DFT results

Task: estimate the r²SCAN result for the Mössbauer hyperfine parameters of 197Au in monoclinic Pd₈AuZn₂ in C2/m, no. 12.
Answer: Au Mössbauer ΔEQ 0.29 mm/s, electric field gradient Vzz at Au 2.61 ×10²¹ V/m² and electric field gradient asymmetry η at the gold nucleus 0.52

Task: estimate the r2SCAN+rVV10 result for the 197Au Mössbauer spectrum of K2AuSbBr6 in P1.
Answer: Au Mössbauer ΔEQ -3.73 mm/s, electric field gradient Vzz at Au -34.9 ×10²¹ V/m² and electric field gradient asymmetry η at the gold nucleus 0.23

Task: estimate the r²SCAN result for the Mössbauer hyperfine parameters of 197Au in trigonal LaAu₂ZnAl₂ in P3̄m1, no. 164.
Answer: Au Mössbauer ΔEQ 0.87 mm/s, electric field gradient Vzz at Au 8.21 ×10²¹ V/m² and electric field gradient asymmetry η at the gold nucleus 0.00

Q: What does r²SCAN give for the Mössbauer hyperfine parameters of 193Ir in cubic ZrCoIrGa in F4̄3m, no. 216?
A: The Ir Mössbauer ΔEQ is -0.14 mm/s, the electric field gradient Vzz at Ir is -0.92 ×10²¹ V/m² and the electric field gradient asymmetry η at the iridium nucleus is 0.00.